DFT results

orthorhombic ZnBeS<sub>2</sub> (Pmc2<sub>1</sub>) was studied in B1WC, where its calculated VBM–CBM gap equals 4.3 eV.
As measured, unstrained HfB2 (P6/mmm) has a band gap of 0 eV (a metal, no gap). Within HSE06, AlB2-type hafnium diboride (-1.5% [11-20] uniaxial strain) is found to have a calculated VBM–CBM gap of 0.0 eV.
Within r²SCAN+D4, Sr5SSe4 (I4/mmm) is found to have a harmonic mean of the directional hole effective masses of 0.495 m₀.
trigonal LuY<sub>2</sub>LaO<sub>6</sub> (P3m1) (biaxially strained by -1.5% in the (0001) plane) was studied in PBEsol, where its average volume per atom equals 14 Å³/atom.
orthorhombic Mg<sub>5</sub>S<sub>3</sub>SeTe (Imm2) (at 1 GPa) was studied in r²SCAN, where its static ε<sub>r</sub> equals 7.
Within HSEsol, Sr2IrRuFe2Sn4 (C222) (on the lattice of Sr2IrRuFe2Ge4) is found to have a calculated VBM–CBM gap of 0.0 eV.
monoclinic Al<sub>3</sub>GaN<sub>4</sub> (Pm) was studied in WC, where its average volume per atom equals 11 Å³/atom.
MgPd3Co2 (P-3m1) was studied in r²SCAN, where its crystallographic density D<sub>x</sub> equals 9.041 g/cm3, its mean nearest-neighbour distance equals 2.550 Å, its a equals 4.335 Å, its lattice constant c equals 5.209 Å and its mean bond length between the Co site and its 14 nearest neighbours equals 2.804 Å.